Q: What does r2SCAN+rVV10 give for Zn substituting for Co (site 1 of 2) in Mn4RuCo3 [Pmmm] (1 in 12)?
A: The density of states within about 0.4 eV of the Fermi level is 0.744 states/eV per atom, the spin polarisation near the Fermi level is 53.80 %, the net spin moment of the cell is 63.75 μB and the largest spin moment on one atom is 3.308 μB.

Q: What does DFT-HSE06 give for a neutral O-site vacancy (site 1 of 4) in TiRu<sub>3</sub>O<sub>8</sub> [P2/m] (48-atom cell)?
A: The density of states within about 0.4 eV of the Fermi level is 0.229 states/eV per atom.

Q: What does SOGGA11 give for a Pb substitutional on Bi in Y<sub>3</sub>Sc<sub>3</sub>RuBi<sub>2</sub> [P31m] (1 in 6) (remark: doubtful: the average over energy may be far from the value at the Fermi level itself, and can even change the other way)?
A: The density of states within about 0.4 eV of the Fermi level is 0.929 states/eV per atom.

Task: estimate the LAK result for a neutral Se vacancy (next to 4 Sc) in MgYSc4Se8 [R3m] (28-atom cell).
Answer: density of states within about 0.4 eV of the Fermi level 0.601 states/eV per atom

Q: What does DFT-r2SCAN give for BaSrScTiO<sub>6</sub> [F-43m]?
A: The density of states within about 0.4 eV of the Fermi level is 0.604 states/eV per atom, the shear modulus (Hill average) is 88.21 GPa, the Young's modulus (Hill average) is 222.5 GPa, the Poisson's ratio (Hill average) is 0.261, the longitudinal speed of sound in a polycrystal is 7.250 km/s and the transverse speed of sound in a polycrystal is 4.123 km/s.

Q: What does rVV10 give for Ta<sub>2</sub>Nb<sub>2</sub>Ru [C2/m]?
A: The density of states within about 0.4 eV of the Fermi level is 0.637 states/eV per atom.

Q: What does DFT-PBEsol give for LaPt<sub>6</sub>Sb [P4/mmm]?
A: The density of states within about 0.4 eV of the Fermi level is 0.440 states/eV per atom.

Task: estimate the r2SCAN+SOC result for a neutral Ba vacancy in BaPd2Al5 [Immm] (32-atom cell).
Answer: density of states within about 0.4 eV of the Fermi level 0.359 states/eV per atom

Task: estimate the DFT-PBEsol result for a neutral Si-on-Cu antisite in ScRhCuSi2 [I-4m2] (25-atom cell).
Answer: density of states within about 0.4 eV of the Fermi level 0.499 states/eV per atom

Task: estimate the DFT-HSE06 result for a W substitutional on Cu in L12 AuCu<sub>3</sub> [Pm-3m] (1 in 24).
Answer: density of states within about 0.4 eV of the Fermi level 0.305 states/eV per atom

Q: What does HSE03+SOC give for SrZrN<sub>2</sub> [Imma]?
A: The density of states within about 0.4 eV of the Fermi level is 0.101 states/eV per atom.

Task: estimate the DFT (LDA) result for a Ni substitutional on Ag (site 1 of 3) in PdAu<sub>2</sub>Ag<sub>5</sub> [Pbam] (5% Ni).
Answer: density of states within about 0.4 eV of the Fermi level 0.351 states/eV per atom

Task: estimate the DFT-HSE06 result for a neutral H interstitial in NbCuSe2 [P63mc] (32-atom cell).
Answer: density of states within about 0.4 eV of the Fermi level 0.206 states/eV per atom

Q: What does DFT-PBEsol give for a Sb substitutional on Au in TiAu<sub>4</sub> [C2/m] (1 in 24)?
A: The density of states within about 0.4 eV of the Fermi level is 0.674 states/eV per atom.

Task: estimate the DFT-r2SCAN result for a Mn substitutional on Hf (site 3 of 3) in Hf<sub>5</sub>TiC<sub>6</sub> [P-3m1] (1 in 20).
Answer: density of states within about 0.4 eV of the Fermi level 0.132 states/eV per atom, spin polarisation near the Fermi level 0.56 %, net spin moment of the cell 2.873 μB and largest spin moment on one atom 2.950 μB

Task: estimate the rVV10 result for Ga substituting for Hg in HgGeTe [P3m1] (25% Ga).
Answer: density of states within about 0.4 eV of the Fermi level 0.313 states/eV per atom